Calculated properties

Formula  Space group  System  Functional  Result
sulfur(IV) oxide  P4$_2$/mbc, no. 135  -  rSCAN  theoretical smallest direct gap 5.107 eV
Mn3Sn2Se2  R-3m  spins alternating (0001) planes  DFT-PBEsol  volume 16.9 Å³ per atom